DFT results

Compound  Space group  Theory  Result
intermetallic CoNi3Al4  P4/mmm, #123  HSE  magnetization M 0.22 μB per atom
intermetallic TaCo  Pmma, #51  r²SCAN  density ρ 14.34 g/cc; average nearest-neighbor distance ⟨d_NN⟩ 2.579 Å; lattice parameter a 4.331 Å; b 2.765 Å; cell parameter along the c axis 4.639 Å; average nearest-neighbor distance at the 12-coordinate Ta site 2.725 Å